| crystal | symmetry | theory | result |
|---|---|---|---|
| CaTe3 | Im-3m | r2SCAN meta-GGA | minimum ħω_p over polarizations 7.39 eV; solar absorptance of a flat surface 14 %; localized surface plasmon resonance quality factor −ε_1/ε_2 at 633 nm 10.54; reflectance at 633 nm 95 %; light transmittance τ_v of a layer of thickness 10 nm under daylight illumination 80 % |
| ThAu2Tl | Fm-3m | r2SCAN meta-GGA | mean atomic volume 23.3 Å³ per atom |
| Pt2ZrSe6 | P-3m1 | HSE06 hybrid DFT | computed electronic band gap 0.00 eV |
| RhBO3 | C2/c | G0W0 from r2SCAN | smallest direct quasiparticle gap from G0W0 on top of r2SCAN 2.57 eV; offset of the smallest direct gap above the band gap in G0W0 starting from r2SCAN 0.04 eV |